Calculated properties

Within HSE06, titanium incorporated on the hafnium sublattice paired with a hydrogen interstitial defect in ordered Hf₀.₅Zr₀.₅O₂ [Pc, No. 7] (polar orthorhombic phase, Hf and Zr in alternate (001) planes, charge 0, spin 1/2, about C1 symmetry, nucleus: O with 1 Hf at 2.03 Å, 1 Zr at 2.12 Å, 1 H at 2.14 Å and 1 Ti at 2.15 Å, 2.15 Å from the atom with the most spin) is found to have a principal ¹⁷O hyperfine value (smallest in size) of -0.28 MHz, a principal ¹⁷O hyperfine value (middle in size) of 3.51 MHz, a principal ¹⁷O hyperfine value (largest in size) of 4.25 MHz and a core-polarization part of the isotropic ¹⁷O hyperfine coupling of 0.03 MHz. Cd on Si's site in 4H-SiC [P63mc] (4H polytype, charge -1, spin 1/2, on the hexagonal site of Si, about C1 symmetry, nucleus: C with 3 Si at 1.81 to 1.84 Å and 1 Cd at 2.15 Å, 3.5 Å from the atom with the most spin) was studied in HSE06, where its principal ¹³C hyperfine value (smallest in size) equals -0.63 MHz, its principal ¹³C hyperfine value (middle in size) equals -0.86 MHz, its principal ¹³C hyperfine value (largest in size) equals 45.9 MHz and its core-polarization part of the isotropic ¹³C hyperfine coupling equals -18.0 MHz.